Simulation summary

[ωB97X-D3(BJ)] the gas-phase oxidative addition Ru(CO)3 + SiHCl3 → RuH(SiCl3)(CO)3: Hirshfeld charge on the Ru in the first reactant = 0.20 e, Si-H distance (reacting bond in the second reactant) = 1.47 Å, Si-H Mayer bond order (reacting bond in the second reactant) = 0.94, Hirshfeld charge on the Si in the second reactant = 0.35 e
[ωB97X-D3(BJ)] gas-phase oxidative addition Ru(acac)2(CO) + SiH2Cl2 → RuH(SiHCl2)(acac)2(CO), acac: acetylacetonate: Hirshfeld charge on the Ru in the first reactant = 0.49 e, Si-H distance (reacting bond in the second reactant) = 1.47 Å, Si-H Mayer bond order (reacting bond in the second reactant) = 0.94, Hirshfeld charge on the Si in the second reactant = 0.35 e